SrTa₂Ir₂ (I4/mmm), wavelength: 633, thickness: 10; r2SCAN, for the best-conducting or the mean polarisation (remark: above a zero of ε1 at 1.45 eV that is too damped to count); E_pl of the lowest plasmon mode (best-conducting or average polarization) 14.64 eV